Calculated properties

BeSe2Zn (I-42d) / HSE06 with spin-orbit coupling where it matters, averaged at 300 K, over all directions / average effective mass of holes with the HSE06 hybrid functional: 0.61 m₀
Ag2GeTe2S (Cmc21) / HSE06 with spin-orbit coupling where it matters, averaged at 300 K, over all directions / average effective mass of holes with the HSE06 hybrid functional: 1.16 m₀